DFT results

[DFT (r2SCAN)] orthorhombic Lu12Co5Pd2 (Imm2): total magnetic moment per atom = 0.02 μB per atom
[DFT (r2SCAN)] rhombohedral K2Sn2O3 (R-3m): ρ_calc = 4.05 g cm⁻³, energy relative to the most stable decomposition products = 5 meV/atom, cohesive energy = 3.98 eV/atom [expt.: density 3.98 g/cm³ (rhombohedral)]
[hybrid DFT (HSE06)] tetragonal Ca4Bi2O (I4/mmm): calculated energy gap = 1.42 eV
[DFT (r2SCAN)] rhombohedral Cs2CaYBr6 (R3m): ρ_calc = 3.92 g cm⁻³, energy relative to the most stable decomposition products = 41 meV/atom, cohesive energy = 3.66 eV/atom
[hybrid DFT (HSE06)] cubic NaCaBi (F-43m): calculated energy gap = 1.59 eV
[DFT (r2SCAN)] tetragonal CoHfN (P4/nmm): modulus of elasticity in shear = 148 GPa, Young's modulus of elasticity = 368 GPa
[DFT (r2SCAN)] tetragonal Mn2FeIr5 (P4/mmm): ρ_calc = 17.08 g cm⁻³, energy relative to the most stable decomposition products = 50 meV/atom, cohesive energy = 6.09 eV/atom, D(E_F) = 0.78 per eV per atom
[DFT (r2SCAN)] AgSbO3 (Im-3): total magnetic moment per atom = 0.00 μB per atom